Calculated properties

DFT (PBEsol) predicts that Y3LuO8 (Cm) has a transverse speed of sound in a polycrystal of 3.142 km/s and an elastic Debye temperature of 452.1 K.
DFT (PBEsol) gives RuW3O8 (Immm) a transverse speed of sound in a polycrystal of 3.508 km/s and an elastic Debye temperature of 527.3 K.
SevenNet-l3i5 (machine-learned potential) predicts that MgCo3Mn6O16 (P3m1) (remark: not the ground state) has a transverse speed of sound in a polycrystal of 3.058 km/s and an elastic Debye temperature of 464.0 K.
SevenNet-0 (machine-learned potential) gives Rb2K2Na4Se3S (I4mm) a transverse speed of sound in a polycrystal of 1.779 km/s and an elastic Debye temperature of 189.6 K.
DFT (PBEsol) gives RuPtAl2 (P4/mmm) a transverse speed of sound in a polycrystal of 3.240 km/s and an elastic Debye temperature of 451.0 K.
MACE-MPA-0 (machine-learned potential) gives Nb3VAu4Al4 (C2/m) a transverse speed of sound in a polycrystal of 2.252 km/s and an elastic Debye temperature of 296.0 K.
PET-OMAD-S (machine-learned potential) gives Sr2AgAuPSb (Cm) a transverse speed of sound in a polycrystal of 2.167 km/s and an elastic Debye temperature of 244.8 K.
DFT (PBEsol) gives GaBNP (Pmc21) a transverse speed of sound in a polycrystal of 4.820 km/s and an elastic Debye temperature of 701.0 K.
r2SCAN meta-GGA gives MgCdZnTe3 (P1) a transverse speed of sound in a polycrystal of 1.827 km/s and an elastic Debye temperature of 191.2 K.
DFT (PBEsol) gives RbKAuP (Ama2) a transverse speed of sound in a polycrystal of 1.375 km/s and an elastic Debye temperature of 149.5 K.
DFT (PBEsol) predicts that In3BiO7 (Cmcm) has a transverse speed of sound in a polycrystal of 2.663 km/s and an elastic Debye temperature of 380.8 K.
DFT-LDA predicts that Ga3AlP2Sb2 (Pmm2) has a transverse speed of sound in a polycrystal of 2.953 km/s and an elastic Debye temperature of 340.2 K.
DFT (PBEsol) predicts that Sr4AsSe2I (P2/m) has a transverse speed of sound in a polycrystal of 2.280 km/s and an elastic Debye temperature of 237.8 K.
HSE03 gives BeGePAs (I212121) a transverse speed of sound in a polycrystal of 3.919 km/s and an elastic Debye temperature of 486.2 K.
EAM (force field) gives Ti4CoCuAl4 (Amm2) (remark: doubtful: it relaxed to a cell whose proportions differ from the given one's by over 8%) a transverse speed of sound in a polycrystal of 2.640 km/s and an elastic Debye temperature of 348.8 K.
DFT (PBEsol) predicts that Y2Si2Se7 (C2/m) has a transverse speed of sound in a polycrystal of 1.977 km/s and an elastic Debye temperature of 218.6 K.